Compound; Symmetry; Functional; Bulk modulus [GPa]
Si2S3O; C2; HSE06; 31
HgAgLiBr4; #82; PET-OMat-S (machine-learned potential); 10